Formula; Case; Method; Remark; E_onset (O K-edge, σ = 0.25 Mb) [eV]; Intensity-weighted mean energy of the O K-edge absorption (528–548 eV) [eV]; O K-edge XAS peak position (1st of 3 peaks) [eV]; Energy position of oxygen K-edge XANES peak 2 of 3 [eV]; Energy of the 3rd of 3 absorption maxima at the oxygen K edge [eV]
underdense amorphous InGaZnO₄ of density 5.24 g/cm³; O atom (neighbours Ga at 1.87 Å (which has 4 O), Zn at 1.96 Å (4 O), In at 2.04 Å (5 O)), sample 3, generated by quenching, no defect introduced, smeared by 1 eV, energy axis anchored to the peak position measured for ZnO; r2SCAN with a full core hole; "such values missed their lab check; a learned potential made the glass"; 532.03; 538.34; 533.8; 536.2; 545.9